| formula | space group | system | theory | remark | result |
|---|---|---|---|---|---|
| FeVCl$_{6}$ | C2/c | - | r²SCAN+U+rVV10 | - | formation energy -1.3 eV atom⁻¹ |
| cubic Mg$_{3}$P$_{2}$ | - | (110) surface, outermost layer Mg$_{2}$P, subsurface Mg$_{2}$P$_{2}$, from the bulk band edges | r²SCAN | - | E$_{vac}$ − E$_{CBM}$ 3.1 eV |
| Rh4In3Ga | P4/mmm | (104) surface, ending in Rh4In3Ga over Rh4In3Ga | r²SCAN | - | azimuthally averaged tensile surface stress 3.3 N/m |
| Y$_{2}$Mo$_{2}$O$_{7}$ | I4$_{1}$/a | - | r²SCAN+U | - | shortest Mo–O bond length 2.00 Å; shortest Y–O bond length 2.23 Å |
| InGaZnO$_{4}$ | P2/m | Hf$_{In}$-Vac$_{Zn}$ pair, alloy with ordered site occupancy | PBE0 | the host may rearrange around Hf_In–v_Zn(+1) | E(-1/+1) - E$_{VBM}$ 1.24 eV |
| ZrCl$_{4}$ | P2/c | (010) surface, outermost layer 2 Cl, subsurface Zr, from the bulk band edges | HSE | - | valence band maximum below the vacuum level 9.0 eV |
| Mg$_{2}$ZnN$_{2}$ | I4/mmm | Li$_{Zn}$ | r²SCAN with HSE06 band edges | - | no. of unpaired electrons for defect charge +2 1; no. of unpaired electrons for defect charge +1 0.00; no. of unpaired electrons for defect charge -1 0.00 |
| wurtzite GaSb | P63mc | Sn on Sb's site, in the growth that favours it most | r²SCAN+rVV10 with HSE06 band edges | - | charge-state 0 formation energy (E$_{F}$ at the VB maximum) 0.36 eV; charge-state -1 formation energy (E$_{F}$ at the VB maximum) 0.38 eV |